Computed values

When Hf4C3N (Cmmm) is calculated with rMS-RPBEl, the formation energy from the elements is -1.2 eV/atom.

When MoPd5Te (P4/mmm) is calculated with PBEsol, the formation energy from the elements is -0.1 eV/atom.

We ran HSE06 on MgAg2TeSe4 (Imma) (Imma order with 62% unlike pairs) (remark: doubtful: it includes the strain energy of another functional's geometry) and found that its formation energy from the elements is -0.3 eV/atom.

When Ni12InSi3 (P4/mmm) is calculated with r²SCAN, the formation energy from the elements is -0.3 eV/atom.

We ran PET-OMat-S (machine-learned potential) on Hg3CdSe2Te2 (R3m) and found that its formation energy from the elements is -0.3 eV/atom.

When Ce4Pt3AuIn2 (Amm2) is calculated with MS1, the formation energy from the elements is -1.0 eV/atom.

When 1T-titanium(IV) selenide is calculated with LDA (remark: doubtful: it includes the strain energy of another functional's geometry), the formation energy from the elements is -1.1 eV/atom.

We ran LDA on K3SiBr7 (P4/mbm) (remark: doubtful: it includes the strain energy of another functional's geometry) and found that its formation energy from the elements is -1.5 eV/atom.